Computed values

Calculations on thermal atomic layer deposition of Ru on Ru(0001) using [RuCl2(CO)3]2 and CH3OH (doses: 10 Pa for 2 s then 100 Pa for 10 s, with 5 s purges) with a mean-field microkinetic model on r2SCAN+rVV10//rev-vdW-DF2 (worse than guessing on published processes) (remark: this model missed its lab check; the model has no sink for the precursor's carbon, so any that stays limits growth; unlimited, CVD-like growth from an endless supply of gas; the outcome rests on a by-product's vapour pressure, which is very unsure) yield a net Ru growth per cycle (400 °C) of 1.4 atoms/nm².